- amorphous InGaZnO<sub>4</sub> quenched at 270 K/ps, Ga atom (neighbours O at 1.79, 1.89, 1.94, 2.06 and 2.11 Å; nearest metal Ga at 2.97 Å; 2.51 Å from the defect) at interstitial H (charge +1; as a hydroxyl; nearest metals Ga at 2.5 Å, Ga at 2.6 Å, Ga at 2.7 Å, In at 2.8 Å and Zn at 2.8 Å): HSE06 on r2SCAN geometries (remark: such values missed their lab check; a learned potential made the glass; the sign means little, as η is near 1) quadrupole coupling C_Q of ⁷¹Ga 16.9 MHz, field-gradient asymmetry η 0.93
- amorphous Ga2O3, Ga atom (bonded to 4 O at 1.85 to 1.88 Å) (the higher in coupling of 2 such), defect-free, quenched sample 4: r2SCAN with semicore states (remark: such values missed their lab check; a learned potential made the glass) quadrupole coupling C_Q of ⁷¹Ga 38.7 MHz
- a-In–Ga–Zn–O with cation ratio In:Ga:Zn = 1:3:2, Ga atom (bonded to 4 O at 1.81 to 1.87 Å) (the lower in coupling of 2 such), melt-quench model no. 4, without defects: DFT-r2SCAN (remark: such values missed their lab check; a learned potential made the glass) quadrupole coupling C_Q of ⁷¹Ga -11.1 MHz, field-gradient asymmetry η 0.76
- a-In–Ga–Zn–O with cation ratio In:Ga:Zn = 2:1:2, Ga atom (with a share of the trapped electrons; neighbours O at 1.87, 1.87 and 1.97 Å; nearest metal Zn at 2.55 Å; 1.53 Å from the defect) at an O vacancy (charge 0; the missing O was bonded to 1 In, 1 Ga and 1 Zn; nearest metals Ga at 1.5 Å, Zn at 1.6 Å, In at 2.2 Å, Zn at 3.3 Å and Zn at 3.4 Å): HSE06 on r2SCAN geometries (remark: such values missed their lab check; a learned potential made the glass) quadrupole coupling C_Q of ⁷¹Ga 15.1 MHz, field-gradient asymmetry η 0.31